DFT results

Within PET-OMat-S (machine-learned potential), Ta5Fe (space group P4/mmm) (-2.4% biaxial strain in the (100) plane) (remark: without LO-TO splitting) is found to have a top optical phonon of 219 cm⁻¹.